{"compound": "NiAs-type AlP(10-10) surface", "space_group": "P6_3/mmc", "system": "15.5 Å film", "method": "DFT-r2SCAN", "density of states within about 0.2 eV of the Fermi energy [states/eV per atom]": 0.173}